Ge(111) surface covered with adsorbed chlorine, reaction GeH4(g) + Cl* → H* + GeH3Cl(g) (exchange with a surface group; the two bonds swap partners) at a surface Ge atom, 1.25 nm² cell; HSE06-D3(BJ)//r2SCAN+rVV10 with a CCSD(T) cluster correction (remark: not checked against measurements); activation energy from the adsorbed state 2.10 eV; transition state energy with respect to the isolated reactants 1.92 eV; energy barrier of the reverse surface reaction, from adsorbed products 2.23 eV; overall barrier height, largest energy difference between any state and a later, higher one, counting desorption 2.10 eV